Computed values

crystal & symmetry & system & functional & remark & result \\
\hline
TiZn(101) surface & P4/mmm & 4.5 Å film & HSE & - & DOS near E$_F$ (about ±0.2 eV) 1.139 states/eV per atom \\
LaTi$_2$Rh$_2$(100) surface & I4/mmm & 4.3 Å film & TM & doubtful & DOS near E$_F$ (about ±0.2 eV) 1.425 states/eV per atom \\
Pt$_2$Au(100) surface & I4/mmm & 7.0 Å film & r²SCAN & - & DOS near E$_F$ (about ±0.2 eV) 1.012 states/eV per atom \\
Mg$_2$Sc$_3$Pd$_4$(10-10) surface & P-3m1 & 7.9 Å film & r2SCAN+SOC & - & DOS near E$_F$ (about ±0.2 eV) 0.732 states/eV per atom \\
Ca$_6$AuAg(100) surface & I4/mmm & 7.8 Å film & r²SCAN & doubtful & DOS near E$_F$ (about ±0.2 eV) 0.983 states/eV per atom \\
ZrTiSn(101) surface & P4/nmm & 10.6 Å film & HSE12 & - & DOS near E$_F$ (about ±0.2 eV) 0.563 states/eV per atom \\
IrPtNi$_2$Al$_4$(100) surface & I4mm & 6.1 Å film & HSE & - & DOS near E$_F$ (about ±0.2 eV) 0.380 states/eV per atom \\
PtPd$_2$Al(101) surface & I4/mcm & 6.7 Å film & r²SCAN & - & DOS near E$_F$ (about ±0.2 eV) 0.599 states/eV per atom \\
TaWMo$_2$(010) surface & Immm & 4.5 Å film & rMS-RPBEl & - & DOS near E$_F$ (about ±0.2 eV) 1.322 states/eV per atom \\
TiIrCoAl & P4mm & (110) surface, 8.5 Å film & SG4 & - & DOS near E$_F$ (about ±0.2 eV) 0.387 states/eV per atom \\
Ti$_3$Au$_4$Al(100) surface & I4/mmm & 8.8 Å film & HISS & - & DOS near E$_F$ (about ±0.2 eV) 0.342 states/eV per atom; spin polarization near the Fermi level -4.39 %; largest on-site spin moment 1.553 Bohr magnetons \\
MgYRh$_4$Sb$_2$(11-20) surface & R-3m & 4.4 Å film & r²SCAN & - & DOS near E$_F$ (about ±0.2 eV) 0.366 states/eV per atom \\
Pt$_3$Zn$_2$ & P4/mmm & - & r²SCAN & - & DOS near E$_F$ (about ±0.2 eV) 0.427 states/eV per atom \\
Ta$_3$Mo$_3$C$_4$(110) surface & P4mm & 4.4 Å film & r²SCAN & - & DOS near E$_F$ (about ±0.2 eV) 0.356 states/eV per atom \\
La2Au4Ag3 & - & (001) film, about 7 Å thick (on the ordered crystal's own axes), with Pt for the outermost Au & vdW-DF3-opt1 & doubtful & DOS near E$_F$ (about ±0.2 eV) 0.524 states/eV per atom \\
PdIrTe$_3$(010) surface & Cmc2$_1$ & 10.4 Å film & LDA & - & DOS near E$_F$ (about ±0.2 eV) 0.686 states/eV per atom \\